DFT results

HSE06 run on α-MoFeO4 finished: density of electronic states g(E) within roughly 0.4 eV on either side of the Fermi level = 0.025 states/eV per atom, electron spin polarization in an energy window around EF = -96.78 %, max. atomic spin moment ms = 3.534 μB
r²SCAN run on Al2Fe3V3 (R3m) finished: density of electronic states g(E) within roughly 0.4 eV on either side of the Fermi level = 0.287 states/eV per atom, electron spin polarization in an energy window around EF = -32.12 %, max. atomic spin moment ms = 1.857 μB